DFT results

Crystal	Space group	System	Functional	Remark	Result
tetragonal Ni<sub>2</sub>NpSi<sub>2</sub>	I4/mmm	-	HSE06 hybrid DFT	-	density of states within about 0.4 eV of the Fermi level 0.572 states/eV per atom; largest spin moment on one atom 3.109 μB
Si4Ge7C5	Pm	-	vdW-DF-C09	-	density of states within about 0.4 eV of the Fermi level 0.208 states/eV per atom
monoclinic Mo<sub>3</sub>PtS<sub>7</sub>Te	Pm	uniaxial [100] strain of +2.4%	r2SCAN+D3(BJ)	doubtful: the average over energy may be far from the value at the Fermi level itself, and can even change the other way	density of states within about 0.4 eV of the Fermi level 0.150 states/eV per atom
trigonal Mn<sub>3</sub>Se<sub>2</sub>Te<sub>4</sub>Zn<sub>3</sub>	P3m1	-	r2SCAN meta-GGA	-	density of states within about 0.4 eV of the Fermi level 0.104 states/eV per atom; spin polarisation near the Fermi level -64.33 %; largest spin moment on one atom 4.424 μB
Fe3AlSiGe	P4mm	-	DFT-LDA	-	density of states within about 0.4 eV of the Fermi level 0.687 states/eV per atom
Ti3Ru2Ir	I4/mmm	-	DFT-LDA	-	density of states within about 0.4 eV of the Fermi level 0.957 states/eV per atom
C12H12Cl4AuN2	P-1	P = 2 GPa	HSE06+D3(BJ)	-	density of states within about 0.4 eV of the Fermi level 0.080 states/eV per atom
Co4FePtNi12	P-1	+1% uniaxial strain along [100]	HSE06 hybrid DFT	-	density of states within about 0.4 eV of the Fermi level 0.263 states/eV per atom; spin polarisation near the Fermi level -20.63 %; largest spin moment on one atom 3.344 μB
Ta10FeCo	I4/mmm	-	vdW-DF2	-	density of states within about 0.4 eV of the Fermi level 0.982 states/eV per atom; spin polarisation near the Fermi level 0.89 %; largest spin moment on one atom 0.447 μB
trigonal Au<sub>3</sub>C<sub>6</sub>KN<sub>6</sub>Pd	P312	-	PBEsol+SOC	doubtful: a missing or small moment may come from starting with too little spin, or none	density of states within about 0.4 eV of the Fermi level 0.329 states/eV per atom
hexagonal InN<sub>2</sub>Zr<sub>3</sub>	P6<sub>3</sub>/mmc	under 16 GPa	HSE06 hybrid DFT	-	density of states within about 0.4 eV of the Fermi level 0.371 states/eV per atom
Ta2TiNb12	I4/m	-	DFT-LDA	-	density of states within about 0.4 eV of the Fermi level 1.449 states/eV per atom
μ-Co<sub>6</sub>Nb<sub>7</sub>	-	uniaxial [11-20] strain of +1%	r2SCAN meta-GGA	-	density of states within about 0.4 eV of the Fermi level 1.007 states/eV per atom; energy relative to the unstrained cell 1.159 meV/atom; uniaxial stress, positive in tension 3.022 GPa
orthorhombic Bi<sub>2</sub>Ti	Pnma	-	r2SCAN meta-GGA	-	density of states within about 0.4 eV of the Fermi level 0.569 states/eV per atom
tetragonal Ru<sub>4</sub>Si<sub>6</sub>Y	I-42m	uniaxial [110] strain of -4.5%	DFT (PBEsol)	-	density of states within about 0.4 eV of the Fermi level 0.347 states/eV per atom; energy relative to the unstrained cell 22.85 meV/atom; uniaxial stress, positive in tension -10.32 GPa
Ag12Al5Ga	P-62m	-	r2SCAN meta-GGA	-	density of states within about 0.4 eV of the Fermi level 0.262 states/eV per atom
rhombohedral Sn<sub>4</sub>Ti<sub>6</sub>Zr	R-3m	-2% isotropic strain within the (0001) plane	DFT-LDA	-	density of states within about 0.4 eV of the Fermi level 1.035 states/eV per atom
C12H12Br2Cl2AuN2	P-1	under uniaxial strain of +1.2% in the [100] direction	r2SCAN+D3(BJ)	-	density of states within about 0.4 eV of the Fermi level 0.091 states/eV per atom
orthorhombic AgAu<sub>7</sub>CuSn<sub>3</sub>	Imm2	uniaxial [010] strain of +1.2%	HISS	-	density of states within about 0.4 eV of the Fermi level 0.258 states/eV per atom
tetragonal Ag<sub>2</sub>Cu<sub>2</sub>O<sub>3</sub>	I4<sub>1</sub>/amd	-	MS1	doubtful	density of states within about 0.4 eV of the Fermi level 0.448 states/eV per atom; largest spin moment on one atom 0.000 μB
monoclinic Co<sub>2</sub>Ir<sub>5</sub>RhZr<sub>8</sub>	Cm	-	vdW-DF2	-	density of states within about 0.4 eV of the Fermi level 0.656 states/eV per atom
monoclinic O<sub>8</sub>ScTa<sub>2</sub>V	P2	+3% isotropic strain within the (001) plane	WC	-	density of states within about 0.4 eV of the Fermi level 0.305 states/eV per atom; spin polarisation near the Fermi level 100 %; largest spin moment on one atom 1.831 μB
trigonal ordered Hf<sub>0.75</sub>Ti<sub>0.25</sub>P	P3m1	-	WC	-	density of states within about 0.4 eV of the Fermi level 0.320 states/eV per atom
tetragonal CaCo<sub>2</sub>Ge<sub>2</sub>	I4/mmm	in the GdCo<sub>2</sub>Ge<sub>2</sub> lattice	DFT-LDA	-	density of states within about 0.4 eV of the Fermi level 0.564 states/eV per atom
SnSiNi6Ge4	P6/mmm	-	rVV10	doubtful	density of states within about 0.4 eV of the Fermi level 0.576 states/eV per atom
Mn2Pd4SiGe	Amm2	spins ferromagnetic	r2SCAN meta-GGA	-	density of states within about 0.4 eV of the Fermi level 0.323 states/eV per atom; spin polarisation near the Fermi level -8.54 %; largest spin moment on one atom 4.091 μB
orthorhombic FeTa<sub>5</sub>	Cmmm	ferromagnetic order	MGGAC	-	density of states within about 0.4 eV of the Fermi level 0.993 states/eV per atom; spin polarisation near the Fermi level 7.02 %; largest spin moment on one atom 1.743 μB
rhombohedral GaIrTe<sub>8</sub>V<sub>3</sub>	R3m	-	TM	-	density of states within about 0.4 eV of the Fermi level 0.477 states/eV per atom; spin polarisation near the Fermi level -34.50 %; largest spin moment on one atom 0.558 μB
trigonal C<sub>3</sub>GeSi<sub>3</sub>Sn	P3m1	uniaxial [0001] strain of -2%	rMS-RPBEl	-	density of states within about 0.4 eV of the Fermi level 0.112 states/eV per atom; uniaxial stress, positive in tension -6.340 GPa
tetragonal Ag<sub>3</sub>Hf<sub>8</sub>Ni	P4/mmm	-	r2SCAN meta-GGA	-	density of states within about 0.4 eV of the Fermi level 0.504 states/eV per atom
monoclinic ordered FeCoSi<sub>0.25</sub>Ge<sub>0.75</sub>	Cm	-	r2SCAN meta-GGA	-	density of states within about 0.4 eV of the Fermi level 0.601 states/eV per atom; spin polarisation near the Fermi level -47.97 %
orthorhombic Ca<sub>2</sub>In	Pnma	+2% biaxial (001) strain at constant perpendicular cell length	DFT (PBEsol)	-	density of states within about 0.4 eV of the Fermi level 0.806 states/eV per atom; energy relative to the unstrained cell 4.365 meV/atom; mean in-plane stress, positive in tension 1.335 GPa